cubic KO3Ta, +0.75% shear strain between [110] and [001] by DFT-LDA => energy relative to the unstrained structure 0.226 meV atom⁻¹, shear component of the stress tensor 0.789 GPa
C2H8N6NiS2 (space group P2_1/c) by DD-r2SCANH => computed band-gap energy 4.93 eV
CrPt9Ag2 (space group P4/mmm) by r2SCAN meta-GGA (remark: doubtful) => elastic stiffness constant C44 81.62 GPa, ν (Hill average) 0.364, speed of sound (longitudinal, polycrystalline) 4.158 km/s, S-wave velocity of the polycrystalline material 1.923 km/s, Debye temperature from elastic wave velocities 259.5 K
Pt5GaAs (space group P4/mmm), +1.5% shear strain between [100] and [001] by r2SCAN meta-GGA => ⟨dNN⟩ 2.589 Å, shortest As nearest-neighbour distance 2.514 Å, first-shell As bond distance (max.) 2.558 Å
C2Sc3Ti (space group P6_3/mmc), at 6 GPa by PBEsol+SOC => total magnetic moment per atom 0.07 μB/atom
Cd2S2Se3TeZn4 (space group Cm) by r2SCAN meta-GGA => electron effective mass m* 0.13 m_0
S7Sn3TeTi (space group Pm), on the lattice of ZrSn3TeS7 by r2SCAN+D3(BJ) => computed band-gap energy 0.00 eV
C12H36Cl12O6S6Tc3 (space group P-1) by r2SCAN meta-GGA (remark: doubtful) => directional harmonic mean hole mass ⟨1/mh*⟩⁻¹ 5.371 m_0
CaO8PbY4 (space group F-43m) by MS2 => computed minimum direct energy gap 3.192 eV
Pd3Rh5W (space group Imm2) by SevenNet-l3i5 (machine-learned potential) => lowest zone-centre optic mode frequency (negative when imaginary) 96.95 cm^-1
Ga2SSb2Se5 (space group Cm) by r2SCAN+D3(BJ) => directional harmonic mean hole mass ⟨1/mh*⟩⁻¹ 0.436 m_0
CrGaSe3 (space group P2_1/m), spins ferromagnetic by r2SCAN+rVV10 => formation energy -0.71 eV atom⁻¹
Mn2N (space group P-31m), spins 120° order by HSE06 hybrid DFT => computed band-gap energy 0.00 eV
reidite (O4SiZr) (space group I4_1/a) by DFT (PBEsol) => directional harmonic mean hole mass ⟨1/mh*⟩⁻¹ 1.471 m_0
C22H12S4 (space group P-1) by r2SCAN+rVV10 (remark: doubtful: the cell isn't fully relaxed) => electron effective mass m* 3.28 m_0
CuTaF6 (space group P42/mcm) by HSE06 hybrid DFT => K0 35 GPa
CdS3Sn2 (space group Cmmm) by rev-vdW-DF2 => V/N 23.1 Å3/atom
ZrSnS2Se2 (space group P3m1), +1.2% biaxial strain in the (0001) plane by r2SCAN+D3(BJ) => computed minimum direct energy gap 1.630 eV
AlAs2Ga3N2 (space group Pm) by MACE-MPA-0 (machine-learned potential) => V/N 16.8 Å3/atom
CV2W (space group Cmcm), +3% uniaxial strain along [100] by DFT (PBEsol) => electronic density of states near the Fermi level (within about 0.2 eV) 0.485 states/eV per atom, energy relative to the unstrained structure 10.55 meV atom⁻¹, longitudinal stress in uniaxial tension (+) or compression (−) 10.26 GPa
WSn2S2Se4 (space group P3m1), at 3 GPa by mBEEF => electronic density of states near the Fermi level (within about 0.2 eV) 0.170 states/eV per atom
CdSnGe2P3As (space group P1) by r2SCAN meta-GGA => V/N 23.0 Å3/atom
AgCdNaSSe (space group P3m1), +3% uniaxial strain along [1-100], other dimensions held by CHGNet 0.3.0 (machine-learned potential) => energy relative to the unstrained structure 1.848 meV atom⁻¹, longitudinal stress in uniaxial tension (+) or compression (−) 0.898 GPa
GePtTa (space group Pnma) by DFT (PBEsol) => V/N 15.7 Å3/atom
Mo3S6Te2Ti (space group P3m1), on the lattice of ZrMo3S6Te2 by LDA (VWN) => electronic density of states near the Fermi level (within about 0.4 eV) 0.242 states/eV per atom
2H-NbS2 (space group P6_3/mmc), -0.75% uniaxial strain along [1-100] by PBEsol+DMFT => largest long-lived d-shell local moment in the paramagnetic state 0.239 μ_B, largest instantaneous d-shell moment m_inst 1.691 μ_B, mass enhancement m*/m 1.164
B4In2P3Sb3 (space group P3m1) by HSE06 hybrid DFT (remark: doubtful: it includes the strain energy of another functional's geometry) => formation energy 0.14 eV atom⁻¹
Pt7In (space group Fm-3m) by BLYP => V/N 17.1 Å3/atom
LuN2Y (space group P-3m1), -1.2% biaxial strain in the (0001) plane by MS0 => computed minimum direct energy gap 0.839 eV
CoReTi4 (space group Cmmm) by r2SCAN meta-GGA => electronic density of states near the Fermi level (within about 0.2 eV) 1.186 states/eV per atom, modulus of rigidity (Hill average) 76.37 GPa, Young's modulus (Voigt–Reuss–Hill average) 198.5 GPa, ν (Hill average) 0.299, speed of sound (longitudinal, polycrystalline) 5.744 km/s, S-wave velocity of the polycrystalline material 3.074 km/s
Ag4Ge2S4TeSe (space group Cm), +2% biaxial strain in the (001) plane by PET-MAD-S 1.6 (machine-learned potential) => energy relative to the unstrained structure 4.421 meV atom⁻¹, ⟨σ∥⟩ (tension positive) 1.488 GPa
MgPb2SnTe4 (space group R-3m) by r2SCAN meta-GGA => electron effective mass m* 0.17 m_0